Computed values

[PBE] Sc4InN5 (C2/m), neutral Sc vacancy (site 1 of 2), 30-atom cell: mean outward shift of the defect site's first shell of neighbours = 0.157 Å, largest shift of a host atom = 0.162 Å